DFT results

* Ir4YBiO12 (space group C2/m): GGA-PBEsol net magnetization 0.2 μB per atom
* CsErS2 (space group R-3m): LDA+U net magnetization 0.8 μB per atom
* Fe4Mn3 (space group C2/m), (110) surface plane, 11.4 Å slab: GGA-PBEsol (remark: doubtful) net magnetization 1.3 μB per atom
* Co2Ni2Cu, (10-10) film, about 8 Å thick (on the ordered crystal's own axes), with Ir for the outermost Ni: HSE12s net magnetization 1.2 μB per atom